Simulation summary

- In4AsP3 (#215), phosphorus-site bismuth (Bi_P), alloy with ordered site occupancies: hybrid DFT (HSE06) only stable charge state q 0.00 e
- Mg3CdTe4 (#215), cadmium-site zinc (Zn_Cd), alloy with ordered site occupancies: r2SCAN+rVV10 with HSE06 band edges only stable charge state q 0.00 e
- Pb2ZrTiO6 (#160), lead-site gadolinium (Gd_Pb), Wyckoff 3a site, 9-fold coordinated by O, mean neighbour distance 2.77 Å: r2SCAN with HSE06 band edges (remark: a further charge may be stable; this method missed its lab check) only stable charge state q 1 e
- zinc-blende ZnSe (F-43m), Cd on Zn's site: r2SCAN with HSE06 band edges only stable charge state q 0.00 e